Simulation summary

formula; case; method; remark; quadrupole interaction constant C_Q of the ⁷¹Ga nucleus [MHz]
amorphous mixed oxide of indium, gallium and zinc in the atomic proportions 3:1:2; "Ga atom (bonded to 4 O; 3.94 Å from the defect) at an O vacancy holding one H (charge -1; as H on metal; the missing O was bonded to 3 In; nearest metals In at 1.9 Å, In at 2.2 Å, In at 2.2 Å, Zn at 3.5 Å and Zn at 3.5 Å)"; HSE06 on r²SCAN geometries; "such values missed their lab check; a learned potential made the glass; it may ionize in a larger cell; metals trap two of the electrons, and in HSE06 such forms are almost never as stable as charge +1; includes a lasting rearrangement of the glass"; 9.0